Au (space group Fm-3m), free-standing 0.71 nm thick (111) film, 3-atomic-layer slab, ordered Cl adsorption on the top side at a coverage of 6.8 × 10¹⁴ atoms/cm² / PBEsol on rescaled r2SCAN geometries / DOS at EF per conductor atom: 0.463 states/(eV atom)
TaAs (space group I4₁md), free-standing 1.17 nm thick (001) film, 8 atomic layers thick, inequivalent surfaces, Ta-terminated top covered by an ordered oxygen overlayer at 8.4 atoms nm⁻² / r2SCAN / DOS at EF per conductor atom: 0.238 states/(eV atom)
Al₃Sc (space group Pm-3m), randomly placed Mo atoms on Sc sites, concentration 48% on the scandium sublattice, 12.0 per 100 sites overall / LDA on PBEsol geometries / density of states at the Fermi level: 0.52 states/(eV atom)
Pt₂Si (space group I4/mmm), free-standing 1.22 nm thick (112) film, 6-layer slab / PBEsol + non-self-consistent spin-orbit coupling on rescaled r2SCAN geometries / density of states at the Fermi level: 0.308 states/(eV atom)
Rh (space group Fm-3m), randomly placed S atoms on Rh sites, concentration of 12.0 per 100 host sites / PBEsol (remark: many defects may have changed form on relaxing; not fully relaxed) / density of states at the Fermi level: 1.2 states/(eV atom)
Ni₅₄Al₃₆N₁₀ in amorphous form, melt-quenched, ferromagnetic initial moments / PBEsol (remark: a learned potential made the glass) / density of states at the Fermi level: 0.55 states/(eV atom)
TiAl (space group P4/mmm), free-standing 0.93 nm diameter [110] nanowire, hkl referred to the four-atom cell, 12 atoms/period (Al₆Ti₆) / RPBE on rescaled r2SCAN geometries (remark: a lower magnetic state may have been missed) / density of states at the Fermi level: 1.09 states/(eV atom)
RuAl (space group Pm-3m), randomly placed Re atoms on Al sites, concentration 6% on the aluminum sublattice, 2.8 per 100 sites overall / PBEsol / density of states at the Fermi level: 0.72 states/(eV atom)
Ru (space group P6₃/mmc), randomly placed W atoms on Ru sites, concentration of 12.0 per 100 host sites / r2SCAN on PBEsol geometries / density of states at the Fermi level: 0.74 states/(eV atom)
OsSi (space group Pm-3m), randomly placed Os atoms on Si sites, 6.1 per 100 lattice sites, i.e. 12% of the Si sublattice, ferromagnetic initialization / LDA on PBEsol geometries (remark: relaxed without spin) / density of states at the Fermi level: 0.32 states/(eV atom)
CoAl (space group Pm-3m), randomly placed Al vacancies, 6.1 per 100 lattice sites, or 12% of the Al sites, begun with parallel moments / r2SCAN on PBEsol geometries (remark: not fully relaxed; this functional tends to overestimate metals' moments) / density of states at the Fermi level: 0.33 states/(eV atom)
Al (space group Fm-3m), randomly placed Co atoms on Al sites, 12.0 per 100 lattice sites, begun with parallel moments / r2SCAN on PBEsol geometries (remark: this functional tends to overestimate metals' moments) / density of states at the Fermi level: 0.40 states/(eV atom)